| crystal | symmetry | system | functional | remark | valence band maximum below the vacuum level [eV] |
|---|---|---|---|---|---|
| AuGaSe<sub>2</sub> (101) surface | I-42m | d<sub>slab</sub> = 10.3 Å | DFT-r2SCAN | - | 6.08 |
| Mg2AgInS4 | Cm | (010) surface, 4.1 Å film | r²SCAN+D4 | - | 6.21 |
| BiSeBr | - | neutral Br vacancy in a sheet, 36-atom cell | DFT-r2SCAN | doubtful | 5.30 |
| CsZnI<sub>3</sub> (001) surface | C2/m | d<sub>slab</sub> = 12.3 Å | DFT (LDA) | - | 5.41 |
| orthorhombic SrCrMn2F8(100) surface | Cmmm, #65 | 7.0 Å thick | DFT-PBEsol | not the ground state | 3.78 |
| cadmium oxide (0001) surface | P6<sub>3</sub>/mmc | d<sub>slab</sub> = 9.5 Å | OFR2 | - | 5.21 |
| TiSnPt<sub>2</sub>Se<sub>8</sub> | Cm | two-dimensional crystal, 2L | r²SCAN+D3(BJ) | - | 5.58 |
| ZrTi<sub>2</sub>Se<sub>6</sub> | - | two-dimensional crystal | HISS | doubtful | 6.03 |
| ScCuOS | P4/nmm | (100) surface, 7.2 Å film | r²SCAN+D3(BJ)-ATM | doubtful: the cells may differ in a second way, such as a distortion that only some of them made, so their differences needn't come from the stated change | 4.10 |
| Li3As | P63/mmc | (0001) surface, 3.9 Å film | DFT-HSE06 | - | 3.25 |
| LuSbI<sub>6</sub> | C2 | two-dimensional crystal, 3L | optB88-vdW | - | 6.27 |
| Cs<sub>2</sub>MoO<sub>2</sub>S<sub>2</sub> (001) surface | C2/c | d<sub>slab</sub> = 13.1 Å | SG4 | - | 5.39 |